cubic perovskite SrZrO3 by PBEsol → length of lattice vector a 4.127 angstrom, density 5.357 g/cm^3, average nearest-neighbor distance 2.235 angstrom, mean interatomic distance between zirconium and its 6 nearest neighbouring atoms 2.064 angstrom [lab value: a = 4.154 Å (cubic perovskite), density 5.48 g/cm³ (cubic, theoretical density)]
FeB-type TiSi [Pnma], Ge substituting for Si, 6.25% Ge by PBE → length of lattice vector a 6.553 angstrom, unit-cell edge length b 3.655 angstrom, lattice parameter c 5.019 angstrom, mean distance between the dopant and its 9 nearest neighbours 2.619 angstrom, atomic volume change ΔΩ/Ω0 0.530 %
Ba3Zn3P2TeO14 [P321], germanium replacing phosphorus, 1 out of 4 by PBE → theoretical max. energy gap near EF 2.915 eV, theoretical energy of the lowest unoccupied state relative to the highest occupied state 0.000 eV
CrGeTe2 [P-3m1], (10-10) surface, 3.6 Å film by PBE → workfunction 4.8 eV
Pb3S2Se [P-1], neutral selenium-on-lead antisite (next to 5 S and 1 Se), 36-atom supercell by r²SCAN (remark: doubtful: the moment doesn't fit the electron count, so bands are partly filled on this k-mesh) → net μ_spin per cell 1 Bohr magnetons, maximum spin magnetic moment on a single atom 0.261 Bohr magnetons
ordered In0.5Ga0.5S0.5Se0.5 [R3m], nanosheet, 4-layer by PBE+D3 (remark: doubtful) → conduction band minimum below the vacuum level 4.1 eV
(10-10)-oriented Zn3SSe2 surface [P63mc], film thickness 6.9 Å by PBE → average nearest-neighbor distance 2.356 angstrom, film thickness (nucleus to nucleus) 5.110 angstrom, minimum interatomic distance 2.234 angstrom
Na4BiSb3Se8 [R-3m] by revPBE+D3(BJ) (remark: doubtful: it includes the strain energy of another functional's geometry) → formation energy from the elements -0.7 eV per atom
ordered AlGaMg0.5Zn0.5O4 [Imm2] by PBEsol → V/N 10 A^3/atom
TiNbMo2 intermetallic [Imm2], (010) facet, film thickness 8.9 Å by r²SCAN → workfunction 4.5 eV
ordered In0.75Al0.25P0.25As0.75 [P3m1], neutral aluminum-on-phosphorus antisite, 32-atom supercell by LAK → theoretical max. energy gap near EF 0.645 eV, theoretical energy of the lowest unoccupied state relative to the highest occupied state 0.000 eV
tin oxide (SnO2) [P42/nmc] by HSE06 → theoretical bandgap 2.2 eV [lab value: SnO2 (phase not stated): band gap 3.5 eV (approximate value, undoped n-type)]
Li2TiSiO5 [P4/nmm] by PBEsol → formation energy from the elements -2.8 eV per atom
ordered Sb2S0.5SeTe1.5 [Cm] by PBE+D3(BJ) → length of lattice vector a 19.39 angstrom, unit-cell edge length b 4.122 angstrom, lattice parameter c 7.142 angstrom, density 6.215 g/cm^3, average nearest-neighbor distance 2.901 angstrom, lattice angle β of the conventional cell 97.21 degrees
NaAuCu2Hg2I8 [F222] by MACE-MPA-0 (machine-learned potential) → V/N 39 A^3/atom
hafnium titanium nitride (HfTi5N6) [C2/m], (100) facet, film thickness 9.0 Å by LDA → surface energy γ 3.2 J m⁻²